First-principles data

LaYGe3 [Cmcm] | r2SCAN meta-GGA | volume: 24 Å³/atom
CoGaGe (cobalt gallium germanide) [Pnma] | r2SCAN meta-GGA | volume: 14 Å³/atom